According to r2SCAN+rVV10, Tl$_{2}$InAlSe$_{4}$ in #5 has an electron density-of-states effective mass of 1.8 m_e, a conduction band effective density of states N$_{c}$ at room temperature of 6e+19 per cm³, an energy distance from the lowest conduction band to the next of 0.46 eV, a hole effective mass m$_{p}$* of 0.68 m_e, a hole density-of-states effective mass of 1.1 m_e and a N$_{V}$ (300 K) of 2.7e+19 per cm³. At the DFT-r2SCAN level, AgIr5S8 in F-43m shows a C$_{abs}$/V of a small sphere in water (400–700 nm) of 11 μm²/μm³ and a C$_{abs}$/V of a small sphere in water (700–1350 nm) of 7.6 μm²/μm³.